Computed values

Task: estimate the LDA result for V2TiC2 in #166.
Answer: net moment 0.0 μB/atom